Computed values

| formula | symmetry | theory | result |
|---|---|---|---|
| C12H10Br2N2 | P2_1/c, No. 14 | r2SCAN+rVV10 | compression modulus 13 GPa |
| BaMnBr4 | I4_1/amd, No. 141 | r2SCAN+U+rVV10 shifted to the HSE06 gap | refractive index n (λ → ∞) 1.74; ε_inf 3.01; index of refraction n for 589 nm light 1.77; long-wavelength Δn 0.041; 589 nm birefringence 0.045; Vd 31 |
| KNa4CuO2Te | P4/mmm | r²SCAN | conduction-band effective mass 0.87 mₑ |
| Sr2Au3Sn4Bi | P-4m2 | r²SCAN | magnitude of CQ(Bi) 380 MHz; position of the highest-frequency peak in the bismuth NQR spectrum 63.3 MHz |